Formula; Symmetry; Method; Result; observed
Co2NiGa3; P21/m, monoclinic; r²SCAN; "ρ 9.03 g/cc; E_coh 4.02 eV/atom; N(EF) 0.291 per eV per atom"; -
SrGeCl4; P21, monoclinic; vdW-DF-cx; "ρ 3.37 g/cc; energy above the convex hull of competing phases -1 meV per atom"; -
CoPt4CuAl2; Amm2, orthorhombic; r²SCAN; "ρ 14.41 g/cc; energy above the convex hull of competing phases 13 meV per atom; E_coh 5.52 eV/atom; N(EF) 0.31 per eV per atom"; -
CaNd2Pd2; C2/m; r²SCAN; ρ 6.55 g/cc; -
GdRu2GeC; Cmcm, orthorhombic; r²SCAN; "ρ 9.38 g/cc; E_coh 6.15 eV/atom; N(EF) 0.48 per eV per atom"; -
TlY2CuSe4; R3m; r²SCAN; "ρ 6.06 g/cc; energy above the convex hull of competing phases 23 meV per atom; E_coh 4.55 eV/atom"; -
Ba2RuH6; Fm-3m; r²SCAN+rVV10; "ρ 4.98 g/cc; energy above the convex hull of competing phases -185 meV per atom; E_coh 3.47 eV/atom"; -
2H-YCuO2; P63/mmc; r²SCAN; "ρ 5.00 g/cc; energy above the convex hull of competing phases 20 meV per atom; E_coh 6.02 eV/atom"; -
Pb3ZnGe5O14; P321, trigonal; r²SCAN; "ρ 6.77 g/cc; energy above the convex hull of competing phases 31 meV per atom; E_coh 4.67 eV/atom"; -
FeCo2Ni3P3; Amm2, orthorhombic; r²SCAN; "ρ 7.66 g/cc; energy above the convex hull of competing phases 28 meV per atom; E_coh 4.71 eV/atom; N(EF) 0.30 per eV per atom"; -
K2ZnSi2O6; C2221, orthorhombic; LDA; ρ 3.31 g/cc; -
alpha-lithium amide; -; r²SCAN+rVV10; "ρ 1.24 g/cc; energy above the convex hull of competing phases -83 meV per atom; E_coh 3.36 eV/atom"; density 1.178 g/cm³ (tetragonal)
lead metastannate; R-3, rhombohedral; r²SCAN+rVV10; "ρ 7.58 g/cc; energy above the convex hull of competing phases 31 meV per atom; E_coh 4.69 eV/atom"; PbSnO3 (phase not stated): density 8.1 g/cm³
PdS6Cl2; P21/c; vdW-DF3-opt2; "ρ 2.60 g/cc; energy above the convex hull of competing phases 33 meV per atom"; -
HeZr8C4; R-3m, rhombohedral; r²SCAN; "ρ 6.10 g/cc; E_coh 6.33 eV/atom; N(EF) 0.606 per eV per atom"; -
KBaScGe2O7; Cc, monoclinic; r²SCAN; "ρ 4.61 g/cc; energy above the convex hull of competing phases -3 meV per atom; E_coh 5.46 eV/atom"; -